{"formula": "triclinic C23H11F5Te2S2", "sg": "P-1", "xc": "DD-r²SCANH", "calculated band gap [eV]": 2.75}
{"formula": "rhombohedral strontium hexafluorogermanate (SrGeF6)", "sg": "R-3m", "xc": "DFT-HSE06", "calculated band gap [eV]": 8.28}
{"formula": "InAl5P3Sb3", "sg": "P3m1", "case": "+1.6% biaxial strain in the (0001) plane", "xc": "DFT-HSE06", "calculated band gap [eV]": 0.27}
{"formula": "tetragonal BaSrCa2Sb2O", "sg": "I4mm", "xc": "DFT-HSE06", "calculated band gap [eV]": 1.26}